Simulation summary

* In4Na2I3Cl3 [C2]: PBEsol orientationally averaged effective hole mass (harmonic average) 0.483 m_0, arithmetic mean of the Voigt and Reuss shear moduli 4.95 GPa, Young's modulus (Voigt–Reuss–Hill average) 13.61 GPa, highest phonon frequency at q = 0 for the cell used in the calculation 211.1 cm^-1, Poisson's ratio from the Hill-averaged bulk and shear moduli 0.376, longitudinal acoustic velocity (polycrystalline average) 2.361 km s⁻¹
* TlRb2SbO4 [Imm2]: PBEsol (remark: doubtful) orientationally averaged effective hole mass (harmonic average) 1.167 m_0
* AlGa5N6 [C222]: r2SCAN orientationally averaged effective hole mass (harmonic average) 0.445 m_0
* RbAsS2 [Cc]: PBEsol (remark: doubtful) orientationally averaged effective hole mass (harmonic average) 2.046 m_0
* Al3Ga3B2P8 [R3m]: r2SCAN orientationally averaged effective hole mass (harmonic average) 0.345 m_0
* AgKH2 [R3m]: vdW-DF3-opt2 orientationally averaged effective hole mass (harmonic average) 0.898 m_0
* Cd5MgS4TeSe [Cm]: WC (remark: doubtful) orientationally averaged effective hole mass (harmonic average) 0.372 m_0
* Mg5O2Te3 [I-4m2]: r2SCAN+D4 orientationally averaged effective hole mass (harmonic average) 0.548 m_0